Relaxed structures from a DFT study of the reaction O-H* + MoO2Cl2 → O-MoO2Cl* + HCl (first ligand exchange) on hydroxylated wurtzite ZnO(10-10), with 3.0 terminal OH, 3.0 bridging OH and 3.0 H2O per nm²

They can include metastable forms, forms that only their symmetry keeps from distorting, and reference structures, such as a clean host or a free molecule. Many lattices were held, and may come from another functional. Learned potentials proposed many of the starting structures, and made any amorphous part.

A slab (2 Cl, 32 H, 1 Mo, 82 O and 64 Zn atoms), relaxed in r2SCAN+rVV10 with the first 88 atoms held:
181
Lattice="12.9027 0 0 0 10.3924 0 0 0 30" pbc="T T F"
H 1.854 4.167 6.003
H 8.318 4.17 6.008
H 1.847 9.373 6
H 8.319 9.37 6.008
H 6.069 4.037 6.57
H 12.515 4.037 6.569
H 6.075 9.238 6.571
H 12.517 9.236 6.568
O 1.286 4.003 6.761
O 5.088 4.026 6.765
O 7.744 4.007 6.762
O 11.533 4.026 6.764
O 1.282 9.206 6.76
O 5.092 9.226 6.764
O 7.747 9.205 6.763
O 11.533 9.224 6.76
H 4.942 3.122 7.176
H 11.389 3.121 7.174
H 4.946 8.321 7.171
H 11.388 8.32 7.169
H 1.544 2.453 7.562
H 7.999 2.456 7.565
H 1.546 7.647 7.561
H 8.002 7.651 7.565
O 4.84 1.925 8.349
O 11.291 1.925 8.347
Zn 1.596 5.087 8.326
Zn 8.048 5.091 8.327
O 4.841 7.121 8.347
O 11.292 7.121 8.347
Zn 1.595 10.286 8.326
Zn 8.048 10.287 8.33
Zn 4.858 0.016 8.387
Zn 11.307 0.016 8.384
O 1.598 1.899 8.387
O 8.049 1.902 8.389
Zn 4.857 5.212 8.388
Zn 11.308 5.212 8.388
O 1.599 7.095 8.386
O 8.051 7.097 8.39
Zn 3.285 2.573 9.286
Zn 6.37 2.577 9.334
Zn 9.738 2.574 9.289
Zn 12.822 2.575 9.333
O 3.223 4.545 9.29
O 9.675 4.546 9.292
Zn 3.287 7.769 9.285
Zn 6.372 7.772 9.333
Zn 9.739 7.77 9.288
Zn 12.823 7.772 9.332
O 3.223 9.742 9.289
O 9.676 9.742 9.292
O 0.008 4.541 9.365
O 6.46 4.542 9.366
O 0.007 9.737 9.365
O 6.46 9.737 9.367
O 3.217 1.942 11.145
O 9.669 1.943 11.146
O 3.217 7.139 11.144
O 9.669 7.139 11.147
O 0 1.941 11.18
O 6.451 1.942 11.181
Zn 0.002 5.164 11.217
Zn 3.221 5.161 11.169
Zn 6.453 5.164 11.218
Zn 9.673 5.161 11.171
O 0 7.138 11.18
O 6.451 7.138 11.181
Zn 0.001 10.359 11.217
Zn 3.221 10.357 11.169
Zn 6.452 10.36 11.218
Zn 9.673 10.357 11.171
Zn 1.617 2.58 12.08
Zn 4.825 2.575 12.082
Zn 8.068 2.58 12.08
Zn 11.278 2.576 12.082
O 1.624 4.546 12.136
O 4.824 4.545 12.131
O 8.075 4.546 12.136
O 11.277 4.545 12.132
Zn 1.617 7.776 12.079
Zn 4.826 7.771 12.081
Zn 8.068 7.777 12.08
Zn 11.279 7.772 12.082
O 1.623 9.742 12.136
O 4.824 9.74 12.131
O 8.075 9.743 12.136
O 11.276 9.74 12.132
O 1.589 1.965 13.952
O 4.845 1.96 13.962
O 8.049 1.963 13.953
O 11.283 1.96 13.959
Zn 1.604 5.19 13.986
Zn 4.85 5.192 13.983
Zn 8.053 5.186 13.993
Zn 11.279 5.181 13.988
O 1.604 7.158 13.957
O 4.853 7.161 13.971
O 8.035 7.154 13.962
O 11.278 7.153 13.958
Zn 1.589 10.386 13.985
Zn 4.853 10.373 13.99
Zn 8.068 10.382 13.992
Zn 11.281 10.378 13.988
Zn 3.209 2.578 14.866
Zn 6.457 2.57 14.924
Zn 9.662 2.579 14.901
Zn 12.887 2.573 14.925
O 0.001 4.552 14.919
O 3.231 4.556 14.911
O 9.662 4.554 14.915
Zn 3.222 7.781 14.893
Zn 9.653 7.768 14.907
Zn 12.889 7.773 14.908
O 6.463 9.749 14.933
O 9.672 9.743 14.912
O 3.211 9.751 14.878
O 12.896 9.752 14.93
O 6.441 4.556 14.962
Zn 6.455 7.772 14.968
O 9.653 1.94 16.739
O 3.181 1.968 16.719
Zn 3.209 5.224 16.726
Zn 3.254 10.382 16.72
O 6.466 1.959 16.803
O 12.89 1.953 16.799
Zn 6.475 5.218 16.795
Zn 9.752 5.187 16.771
Zn 12.824 5.175 16.779
O 9.636 7.149 16.752
O 12.893 7.146 16.776
O 3.213 7.162 16.753
Zn 6.42 10.357 16.805
Zn 9.752 10.366 16.767
Zn 12.818 10.373 16.796
O 6.442 7.162 16.868
Zn 4.81 2.446 17.699
Zn 11.255 2.605 17.729
O 1.617 4.495 17.702
O 4.819 4.455 17.699
O 8.067 4.481 17.721
O 11.29 4.512 17.729
Zn 11.26 7.804 17.719
O 1.606 9.706 17.704
O 8.087 9.688 17.717
O 11.285 9.713 17.749
O 4.807 9.775 17.663
Zn 1.596 2.492 17.795
Zn 8.085 2.491 17.821
Zn 1.589 7.715 17.766
Zn 4.811 7.873 17.78
Zn 8.074 7.699 17.906
H 1.637 5.069 18.527
H 8.202 5.086 18.535
H 1.665 10.271 18.529
H 8.129 10.255 18.544
H 4.748 4.764 18.627
H 11.189 0.508 18.934
H 11.299 5.707 18.915
H 4.718 0.465 18.966
O 1.927 1.379 19.33
O 8.386 1.36 19.342
O 11.04 1.415 19.339
O 8.545 6.439 19.29
O 1.836 6.547 19.29
O 11.146 6.608 19.328
O 4.574 1.379 19.357
O 4.382 6.846 19.4
H 10.058 1.415 19.547
H 10.151 6.572 19.507
H 3.378 6.661 19.464
H 3.59 1.402 19.557
H 1.391 1.542 20.112
H 7.827 1.487 20.116
H 8.091 6.476 20.146
H 1.309 6.702 20.081
Cl 6.316 8.675 20.376
Cl 4.444 4.419 20.894
Mo 5.354 6.611 21.153
O 6.903 6.045 21.574
O 4.545 7.116 22.532

A slab (2 Cl, 32 H, 1 Mo, 82 O and 64 Zn atoms), relaxed in r2SCAN+rVV10 with the first 88 atoms held:
181
Lattice="12.9027 0 0 0 10.3924 0 0 0 30" pbc="T T F"
H 1.854 4.167 6.003
H 8.318 4.17 6.008
H 1.847 9.373 6
H 8.319 9.37 6.008
H 6.069 4.037 6.57
H 12.515 4.037 6.569
H 6.075 9.238 6.571
H 12.517 9.236 6.568
O 1.286 4.003 6.761
O 5.088 4.026 6.765
O 7.744 4.007 6.762
O 11.533 4.026 6.764
O 1.282 9.206 6.76
O 5.092 9.226 6.764
O 7.747 9.205 6.763
O 11.533 9.224 6.76
H 4.942 3.122 7.176
H 11.389 3.121 7.174
H 4.946 8.321 7.171
H 11.388 8.32 7.169
H 1.544 2.453 7.562
H 7.999 2.456 7.565
H 1.546 7.647 7.561
H 8.002 7.651 7.565
O 4.84 1.925 8.349
O 11.291 1.925 8.347
Zn 1.596 5.087 8.326
Zn 8.048 5.091 8.327
O 4.841 7.121 8.347
O 11.292 7.121 8.347
Zn 1.595 10.286 8.326
Zn 8.048 10.287 8.33
Zn 4.858 0.016 8.387
Zn 11.307 0.016 8.384
O 1.598 1.899 8.387
O 8.049 1.902 8.389
Zn 4.857 5.212 8.388
Zn 11.308 5.212 8.388
O 1.599 7.095 8.386
O 8.051 7.097 8.39
Zn 3.285 2.573 9.286
Zn 6.37 2.577 9.334
Zn 9.738 2.574 9.289
Zn 12.822 2.575 9.333
O 3.223 4.545 9.29
O 9.675 4.546 9.292
Zn 3.287 7.769 9.285
Zn 6.372 7.772 9.333
Zn 9.739 7.77 9.288
Zn 12.823 7.772 9.332
O 3.223 9.742 9.289
O 9.676 9.742 9.292
O 0.008 4.541 9.365
O 6.46 4.542 9.366
O 0.007 9.737 9.365
O 6.46 9.737 9.367
O 3.217 1.942 11.145
O 9.669 1.943 11.146
O 3.217 7.139 11.144
O 9.669 7.139 11.147
O 0 1.941 11.18
O 6.451 1.942 11.181
Zn 0.002 5.164 11.217
Zn 3.221 5.161 11.169
Zn 6.453 5.164 11.218
Zn 9.673 5.161 11.171
O 0 7.138 11.18
O 6.451 7.138 11.181
Zn 0.001 10.359 11.217
Zn 3.221 10.357 11.169
Zn 6.452 10.36 11.218
Zn 9.673 10.357 11.171
Zn 1.617 2.58 12.08
Zn 4.825 2.575 12.082
Zn 8.068 2.58 12.08
Zn 11.278 2.576 12.082
O 1.624 4.546 12.136
O 4.824 4.545 12.131
O 8.075 4.546 12.136
O 11.277 4.545 12.132
Zn 1.617 7.776 12.079
Zn 4.826 7.771 12.081
Zn 8.068 7.777 12.08
Zn 11.279 7.772 12.082
O 1.623 9.742 12.136
O 4.824 9.74 12.131
O 8.075 9.743 12.136
O 11.276 9.74 12.132
O 1.594 1.964 13.953
O 4.847 1.962 13.963
O 8.051 1.964 13.954
O 11.285 1.963 13.96
Zn 1.605 5.189 13.986
Zn 4.85 5.188 13.983
Zn 8.067 5.191 13.99
Zn 11.285 5.18 13.99
O 1.603 7.158 13.955
O 4.85 7.16 13.969
O 8.037 7.16 13.96
O 11.288 7.153 13.953
Zn 1.605 10.385 13.99
Zn 4.853 10.377 13.989
Zn 8.068 10.385 13.991
Zn 11.29 10.382 13.988
Zn 3.213 2.571 14.879
Zn 6.458 2.568 14.928
Zn 9.663 2.582 14.902
Zn 12.892 2.576 14.924
O 3.229 4.55 14.906
O 0.004 4.556 14.926
O 6.452 4.554 14.945
O 9.668 4.557 14.921
Zn 3.219 7.786 14.884
Zn 9.665 7.778 14.886
Zn 12.893 7.775 14.913
O 0.002 9.754 14.929
O 3.223 9.756 14.901
O 6.464 9.757 14.939
O 9.675 9.753 14.913
Zn 6.45 7.781 14.955
O 3.198 1.953 16.731
O 9.648 1.955 16.745
Zn 3.199 5.22 16.719
O 3.197 7.16 16.74
O 9.661 7.154 16.724
O 6.468 1.965 16.812
O 12.892 1.956 16.797
Zn 6.481 5.212 16.773
Zn 9.761 5.193 16.779
Zn 12.82 5.181 16.789
O 6.443 7.16 16.848
O 12.897 7.151 16.781
Zn 3.303 10.367 16.757
Zn 6.419 10.366 16.812
Zn 9.755 10.383 16.767
Zn 12.831 10.375 16.796
Zn 4.818 2.466 17.723
Zn 11.26 2.612 17.731
O 1.614 4.491 17.707
O 4.816 4.46 17.651
O 8.078 4.513 17.733
O 11.291 4.518 17.742
Zn 11.267 7.814 17.725
O 1.62 9.714 17.706
O 4.846 9.727 17.715
O 8.085 9.705 17.728
O 11.289 9.723 17.742
Zn 1.6 2.482 17.791
Zn 8.083 2.514 17.835
Zn 1.589 7.728 17.773
Zn 8.098 7.708 17.826
Zn 4.794 7.821 17.763
H 1.624 5.056 18.534
H 1.68 10.268 18.538
H 4.846 4.852 18.554
H 8.144 5.076 18.564
H 8.134 10.271 18.555
H 11.189 0.515 18.935
H 4.723 0.476 19.028
H 11.259 5.735 18.951
O 1.931 1.389 19.337
O 11.04 1.422 19.338
O 1.837 6.559 19.292
O 4.388 6.643 19.319
O 8.519 6.586 19.314
O 11.103 6.643 19.336
O 4.565 1.4 19.374
O 8.383 1.38 19.353
H 3.36 6.642 19.388
H 10.057 1.425 19.546
H 10.1 6.637 19.509
H 3.578 1.408 19.574
H 1.384 1.531 20.117
H 7.848 1.551 20.135
H 1.387 6.795 20.11
H 8.037 6.785 20.131
Cl 6.008 4.623 20.548
Cl 3.946 8.83 21.115
Mo 5.201 6.834 21.171
O 6.755 7.492 21.362
O 4.606 6.294 22.647

A slab (2 Cl, 32 H, 1 Mo, 82 O and 64 Zn atoms), relaxed in r2SCAN+rVV10 with the first 88 atoms held:
181
Lattice="12.9027 0 0 0 10.3924 0 0 0 30" pbc="T T F"
H 1.854 4.167 6.003
H 8.318 4.17 6.008
H 1.847 9.373 6
H 8.319 9.37 6.009
H 6.069 4.037 6.57
H 12.515 4.037 6.569
H 6.075 9.238 6.571
H 12.516 9.236 6.568
O 1.286 4.004 6.761
O 5.088 4.026 6.765
O 7.744 4.007 6.762
O 11.533 4.026 6.764
O 1.282 9.206 6.76
O 5.092 9.226 6.764
O 7.748 9.205 6.763
O 11.533 9.224 6.76
H 4.942 3.122 7.176
H 11.389 3.121 7.174
H 4.946 8.321 7.171
H 11.388 8.32 7.169
H 1.544 2.453 7.562
H 7.999 2.456 7.565
H 1.546 7.647 7.561
H 8.002 7.651 7.565
O 4.84 1.925 8.349
O 11.291 1.925 8.347
Zn 1.596 5.087 8.326
Zn 8.048 5.091 8.327
O 4.842 7.121 8.347
O 11.292 7.121 8.347
Zn 1.596 10.286 8.326
Zn 8.048 10.287 8.33
Zn 4.858 0.016 8.388
Zn 11.308 0.016 8.384
O 1.598 1.9 8.387
O 8.049 1.902 8.39
Zn 4.858 5.212 8.388
Zn 11.308 5.212 8.388
O 1.599 7.095 8.386
O 8.051 7.097 8.39
Zn 3.285 2.573 9.286
Zn 6.37 2.577 9.334
Zn 9.738 2.574 9.288
Zn 12.822 2.575 9.333
O 3.223 4.545 9.29
O 9.675 4.546 9.292
Zn 3.287 7.769 9.285
Zn 6.372 7.772 9.333
Zn 9.739 7.77 9.288
Zn 12.823 7.772 9.332
O 3.223 9.742 9.289
O 9.676 9.742 9.292
O 0.008 4.541 9.365
O 6.46 4.542 9.366
O 0.007 9.737 9.365
O 6.46 9.737 9.367
O 3.217 1.942 11.145
O 9.669 1.943 11.146
O 3.217 7.139 11.144
O 9.669 7.139 11.147
O 0 1.941 11.18
O 6.451 1.942 11.182
Zn 0.002 5.164 11.217
Zn 3.221 5.161 11.169
Zn 6.453 5.164 11.218
Zn 9.673 5.161 11.171
O 0 7.138 11.18
O 6.451 7.138 11.181
Zn 0.001 10.359 11.217
Zn 3.221 10.357 11.169
Zn 6.452 10.36 11.218
Zn 9.673 10.357 11.171
Zn 1.617 2.58 12.08
Zn 4.825 2.576 12.082
Zn 8.068 2.58 12.08
Zn 11.278 2.576 12.082
O 1.624 4.546 12.136
O 4.824 4.545 12.131
O 8.075 4.546 12.136
O 11.277 4.545 12.132
Zn 1.617 7.776 12.079
Zn 4.826 7.771 12.081
Zn 8.068 7.777 12.08
Zn 11.279 7.772 12.082
O 1.624 9.742 12.136
O 4.824 9.74 12.131
O 8.075 9.743 12.136
O 11.276 9.74 12.132
O 1.588 1.965 13.957
O 4.828 1.959 13.958
O 8.057 1.963 13.954
O 11.3 1.959 13.959
Zn 1.595 5.19 13.988
Zn 4.83 5.187 13.979
Zn 8.074 5.188 13.985
Zn 11.302 5.185 13.991
O 1.601 7.159 13.964
O 4.832 7.156 13.957
O 8.054 7.156 13.954
O 11.301 7.159 13.971
Zn 1.591 10.385 13.99
Zn 4.826 10.376 13.986
Zn 8.077 10.383 13.991
Zn 11.303 10.375 13.99
Zn 3.204 2.57 14.893
Zn 6.444 2.555 14.908
Zn 9.677 2.583 14.884
Zn 12.896 2.576 14.944
O 3.218 4.549 14.907
O 6.45 4.537 14.903
O 9.678 4.561 14.922
Zn 3.218 7.785 14.908
Zn 6.443 7.787 14.903
Zn 9.668 7.771 14.9
O 9.683 9.744 14.91
O 3.205 9.757 14.902
O 6.455 9.761 14.908
O 0.004 4.559 14.955
Zn 0.006 7.769 14.955
O 0.001 9.75 14.953
O 3.202 1.959 16.746
O 9.679 1.952 16.725
Zn 3.208 5.231 16.718
Zn 6.457 5.205 16.718
O 0 1.958 16.82
O 6.437 1.959 16.791
Zn 9.765 5.189 16.774
Zn 12.848 5.18 16.826
O 6.46 7.144 16.764
O 9.641 7.15 16.759
O 0.012 7.155 16.841
O 3.237 7.168 16.76
Zn 3.27 10.368 16.759
Zn 6.375 10.361 16.78
Zn 9.765 10.377 16.762
Zn 12.834 10.373 16.821
Zn 4.819 2.508 17.747
Zn 11.267 2.615 17.74
O 1.632 4.507 17.733
O 4.829 4.486 17.652
O 8.076 4.478 17.668
Zn 11.261 7.809 17.73
O 1.611 9.696 17.736
O 4.818 9.719 17.692
O 8.072 9.733 17.667
Zn 8.077 2.446 17.767
Zn 1.618 2.506 17.81
O 11.287 4.53 17.766
Zn 1.648 7.696 17.843
Zn 8.037 7.726 17.769
Zn 4.86 7.815 17.805
O 11.283 9.715 17.762
H 4.875 5.065 18.478
H 8.104 10.272 18.511
H 7.975 4.761 18.601
H 1.711 5.107 18.551
H 1.671 10.268 18.555
H 11.184 0.525 18.95
H 11.135 5.668 18.907
H 4.733 0.473 18.987
O 1.931 1.388 19.347
O 8.397 1.374 19.324
O 11.03 1.432 19.347
O 2.022 6.514 19.311
O 4.904 6.516 19.268
O 10.987 6.579 19.332
O 4.57 1.387 19.364
H 10.039 1.434 19.536
H 3.583 1.394 19.559
H 3.981 6.513 19.603
H 10.04 6.587 19.592
O 8.096 7.008 19.561
H 1.394 1.548 20.129
H 7.849 1.556 20.096
H 1.553 6.656 20.139
H 8.37 7.739 20.133
Cl 6.712 4.326 20.397
Cl 6.037 8.912 20.707
Mo 6.26 6.586 21.09
O 4.879 6.291 22.003
O 7.495 6.687 22.233

A slab (2 Cl, 32 H, 1 Mo, 82 O and 64 Zn atoms), relaxed in r2SCAN+rVV10 with the first 88 atoms held:
181
Lattice="12.9027 0 0 0 10.3924 0 0 0 30" pbc="T T F"
H 1.854 4.167 6.003
H 8.318 4.17 6.008
H 1.847 9.373 6
H 8.319 9.37 6.008
H 6.069 4.037 6.57
H 12.515 4.037 6.569
H 6.075 9.238 6.571
H 12.517 9.236 6.568
O 1.286 4.003 6.761
O 5.088 4.026 6.765
O 7.744 4.007 6.762
O 11.533 4.026 6.764
O 1.282 9.206 6.76
O 5.092 9.226 6.764
O 7.747 9.205 6.763
O 11.533 9.224 6.76
H 4.942 3.122 7.176
H 11.389 3.121 7.174
H 4.946 8.321 7.171
H 11.388 8.32 7.169
H 1.544 2.453 7.562
H 7.999 2.456 7.565
H 1.546 7.647 7.561
H 8.002 7.651 7.565
O 4.84 1.925 8.349
O 11.291 1.925 8.347
Zn 1.596 5.087 8.326
Zn 8.048 5.091 8.327
O 4.841 7.121 8.347
O 11.292 7.121 8.347
Zn 1.595 10.286 8.326
Zn 8.048 10.287 8.33
Zn 4.858 0.016 8.387
Zn 11.307 0.016 8.384
O 1.598 1.899 8.387
O 8.049 1.902 8.389
Zn 4.857 5.212 8.388
Zn 11.308 5.212 8.388
O 1.599 7.095 8.386
O 8.051 7.097 8.39
Zn 3.285 2.573 9.286
Zn 6.37 2.577 9.334
Zn 9.738 2.574 9.289
Zn 12.822 2.575 9.333
O 3.223 4.545 9.29
O 9.675 4.546 9.292
Zn 3.287 7.769 9.285
Zn 6.372 7.772 9.333
Zn 9.739 7.77 9.288
Zn 12.823 7.772 9.332
O 3.223 9.742 9.289
O 9.676 9.742 9.292
O 0.008 4.541 9.365
O 6.46 4.542 9.366
O 0.007 9.737 9.365
O 6.46 9.737 9.367
O 3.217 1.942 11.145
O 9.669 1.943 11.146
O 3.217 7.139 11.144
O 9.669 7.139 11.147
O 0 1.941 11.18
O 6.451 1.942 11.181
Zn 0.002 5.164 11.217
Zn 3.221 5.161 11.169
Zn 6.453 5.164 11.218
Zn 9.673 5.161 11.171
O 0 7.138 11.18
O 6.451 7.138 11.181
Zn 0.001 10.359 11.217
Zn 3.221 10.357 11.169
Zn 6.452 10.36 11.218
Zn 9.673 10.357 11.171
Zn 1.617 2.58 12.08
Zn 4.825 2.575 12.082
Zn 8.068 2.58 12.08
Zn 11.278 2.576 12.082
O 1.624 4.546 12.136
O 4.824 4.545 12.131
O 8.075 4.546 12.136
O 11.277 4.545 12.132
Zn 1.617 7.776 12.079
Zn 4.826 7.771 12.081
Zn 8.068 7.777 12.08
Zn 11.279 7.772 12.082
O 1.623 9.742 12.136
O 4.824 9.74 12.131
O 8.075 9.743 12.136
O 11.276 9.74 12.132
O 1.583 1.96 13.965
O 4.822 1.956 13.955
O 8.061 1.961 13.956
O 11.308 1.965 13.975
Zn 1.619 5.183 13.992
Zn 4.828 5.183 13.986
Zn 8.046 5.192 13.983
Zn 11.308 5.176 13.991
O 1.606 7.156 13.95
O 4.834 7.156 13.957
O 8.046 7.163 13.951
O 11.298 7.157 13.963
Zn 1.618 10.385 13.99
Zn 4.831 10.376 13.988
Zn 8.073 10.386 13.989
Zn 11.304 10.388 13.984
Zn 3.202 2.57 14.913
Zn 6.437 2.578 14.894
Zn 9.678 2.582 14.897
O 0.015 4.548 14.932
O 3.223 4.546 14.911
O 6.447 4.556 14.922
O 9.665 4.552 14.875
Zn 0.013 7.765 14.917
Zn 3.215 7.777 14.902
Zn 6.439 7.77 14.918
Zn 9.664 7.784 14.862
O 6.461 9.748 14.909
O 0.002 9.751 14.948
O 3.219 9.752 14.925
O 9.692 9.762 14.934
Zn 0.003 2.571 14.981
Zn 9.71 5.188 16.713
O 3.209 7.136 16.738
O 9.628 7.167 16.713
Zn 0.036 0.02 16.775
Zn 9.691 0.037 16.76
O 6.44 1.946 16.757
O 3.182 1.956 16.759
O 9.672 1.975 16.763
Zn 3.307 5.169 16.766
Zn 6.369 5.18 16.784
Zn 12.883 5.151 16.805
O 0.029 7.146 16.792
O 6.441 7.151 16.791
Zn 3.31 10.389 16.785
Zn 6.379 10.369 16.766
O 12.887 1.964 16.89
Zn 8.033 2.524 17.738
Zn 4.815 2.609 17.712
O 1.649 4.491 17.713
O 4.843 4.518 17.745
O 8.059 4.516 17.693
O 11.262 4.6 17.663
Zn 11.27 7.631 17.67
Zn 4.809 7.8 17.729
O 11.293 9.638 17.684
O 1.624 9.681 17.723
O 4.854 9.706 17.728
O 8.075 9.698 17.708
Zn 11.262 2.694 17.813
Zn 1.638 7.686 17.815
Zn 8.045 7.691 17.785
Zn 1.622 2.493 17.94
H 1.686 5.056 18.54
H 8.116 5.077 18.519
H 8.061 10.262 18.533
H 11.433 9.885 18.632
H 1.736 10.239 18.558
H 4.9 0.514 18.91
H 4.743 5.703 18.93
H 11.172 5.685 18.966
O 2.172 1.254 19.326
O 4.752 1.415 19.323
O 8.196 1.389 19.31
O 1.945 6.565 19.341
O 4.594 6.61 19.337
O 8.371 6.585 19.326
O 11.02 6.6 19.354
H 3.751 1.375 19.5
H 9.627 1.603 19.541
O 10.647 1.807 19.468
H 3.61 6.612 19.542
H 10.034 6.614 19.546
H 7.617 1.563 20.06
H 1.388 6.703 20.114
H 7.817 6.735 20.099
O 12.186 10.073 20.147
H 1.796 1.414 20.203
Cl 12.837 3.318 20.216
Mo 11.805 1.169 20.918
O 10.543 0.92 22
Cl 0.68 1.208 22.423

A slab (1 Cl, 31 H, 1 Mo, 82 O and 64 Zn atoms), relaxed in r2SCAN+rVV10 with the first 88 atoms held:
179
Lattice="12.9027 0 0 0 10.3924 0 0 0 30" pbc="T T F"
H 1.854 4.167 6.003
H 8.318 4.17 6.008
H 1.847 9.373 6
H 8.319 9.37 6.008
H 6.069 4.037 6.57
H 12.515 4.037 6.569
H 6.075 9.238 6.571
H 12.517 9.236 6.568
O 1.286 4.003 6.761
O 5.088 4.026 6.765
O 7.744 4.007 6.762
O 11.533 4.026 6.764
O 1.282 9.206 6.76
O 5.092 9.226 6.764
O 7.747 9.205 6.763
O 11.533 9.224 6.76
H 4.942 3.122 7.176
H 11.389 3.121 7.174
H 4.946 8.321 7.171
H 11.388 8.32 7.169
H 1.544 2.453 7.562
H 7.999 2.456 7.565
H 1.546 7.647 7.561
H 8.002 7.651 7.565
O 4.84 1.925 8.349
O 11.291 1.925 8.347
Zn 1.596 5.087 8.326
Zn 8.048 5.091 8.327
O 4.841 7.121 8.347
O 11.292 7.121 8.347
Zn 1.595 10.286 8.326
Zn 8.048 10.287 8.33
Zn 4.858 0.016 8.387
Zn 11.307 0.016 8.384
O 1.598 1.899 8.387
O 8.049 1.902 8.389
Zn 4.857 5.212 8.388
Zn 11.308 5.212 8.388
O 1.599 7.095 8.386
O 8.051 7.097 8.39
Zn 3.285 2.573 9.286
Zn 6.37 2.577 9.334
Zn 9.738 2.574 9.289
Zn 12.822 2.575 9.333
O 3.223 4.545 9.29
O 9.675 4.546 9.292
Zn 3.287 7.769 9.285
Zn 6.372 7.772 9.333
Zn 9.739 7.77 9.288
Zn 12.823 7.772 9.332
O 3.223 9.742 9.289
O 9.676 9.742 9.292
O 0.008 4.541 9.365
O 6.46 4.542 9.366
O 0.007 9.737 9.365
O 6.46 9.737 9.367
O 3.217 1.942 11.145
O 9.669 1.943 11.146
O 3.217 7.139 11.144
O 9.669 7.139 11.147
O 0 1.941 11.18
O 6.451 1.942 11.181
Zn 0.002 5.164 11.217
Zn 3.221 5.161 11.169
Zn 6.453 5.164 11.218
Zn 9.673 5.161 11.171
O 0 7.138 11.18
O 6.451 7.138 11.181
Zn 0.001 10.359 11.217
Zn 3.221 10.357 11.169
Zn 6.452 10.36 11.218
Zn 9.673 10.357 11.171
Zn 1.617 2.58 12.08
Zn 4.825 2.575 12.082
Zn 8.068 2.58 12.08
Zn 11.278 2.576 12.082
O 1.624 4.546 12.136
O 4.824 4.545 12.131
O 8.075 4.546 12.136
O 11.277 4.545 12.132
Zn 1.617 7.776 12.079
Zn 4.826 7.771 12.081
Zn 8.068 7.777 12.08
Zn 11.279 7.772 12.082
O 1.623 9.742 12.136
O 4.824 9.74 12.131
O 8.075 9.743 12.136
O 11.276 9.74 12.132
O 1.603 1.959 13.953
O 4.838 1.958 13.954
O 8.059 1.962 13.957
O 11.3 1.958 13.955
Zn 1.613 5.186 13.991
Zn 4.838 5.178 13.986
Zn 8.068 5.188 13.995
Zn 11.294 5.18 13.99
O 1.605 7.156 13.952
O 4.838 7.15 13.954
O 8.066 7.161 13.968
O 11.295 7.155 13.967
Zn 1.614 10.382 13.993
Zn 4.836 10.378 13.984
Zn 8.076 10.38 13.997
Zn 11.299 10.375 13.988
Zn 0.004 2.567 14.926
Zn 3.216 2.575 14.894
Zn 6.445 2.58 14.907
Zn 9.679 2.6 14.87
O 0.005 4.548 14.927
O 3.223 4.549 14.911
O 6.457 4.558 14.927
O 9.677 4.578 14.943
Zn 0.008 7.779 14.917
Zn 3.219 7.773 14.894
Zn 6.441 7.767 14.906
Zn 9.683 7.755 14.919
O 3.224 9.746 14.914
O 6.456 9.744 14.914
O 9.686 9.729 14.914
O 0.008 9.758 14.94
Zn 9.814 0.006 16.748
O 3.218 1.944 16.738
O 9.715 1.966 16.71
O 3.231 7.144 16.738
O 0.014 1.961 16.807
O 6.431 1.956 16.778
Zn 3.31 5.179 16.762
Zn 6.381 5.164 16.796
Zn 9.755 5.172 16.816
Zn 12.863 5.178 16.782
O 6.45 7.14 16.788
O 9.674 7.15 16.818
O 0.016 7.152 16.784
Zn 3.31 10.37 16.767
Zn 6.36 10.383 16.768
Zn 12.865 10.378 16.81
O 8.09 9.793 17.629
Zn 8.086 2.429 17.713
Zn 4.819 2.614 17.734
Zn 11.296 2.631 17.735
O 1.631 4.503 17.706
O 8.065 4.457 17.67
Zn 4.828 7.803 17.75
Zn 8.052 7.803 17.664
Zn 11.315 7.824 17.748
O 1.635 9.689 17.718
O 4.844 9.712 17.747
Zn 1.639 2.502 17.79
O 4.838 4.523 17.751
O 11.314 4.549 17.772
Zn 1.637 7.68 17.783
O 11.312 9.728 17.764
H 1.69 5.082 18.523
H 1.687 10.253 18.541
H 8.125 10.289 18.493
H 8.002 4.647 18.639
H 4.749 0.509 18.93
H 4.747 5.693 18.932
H 11.416 5.67 18.903
H 11.199 0.545 18.952
O 1.937 1.387 19.337
O 4.595 1.415 19.336
O 8.415 1.424 19.319
O 11.041 1.453 19.345
O 1.952 6.568 19.327
O 4.606 6.599 19.348
O 11.513 6.59 19.331
H 3.612 1.42 19.534
H 10.045 1.464 19.516
H 3.626 6.608 19.558
O 7.87 7.487 19.573
H 1.322 6.684 20.045
H 1.379 1.549 20.104
H 7.892 1.678 20.086
H 10.932 6.614 20.122
O 7.794 4.778 20.305
Mo 8.078 6.365 20.913
O 9.721 6.457 21.394
Cl 6.713 6.846 22.653
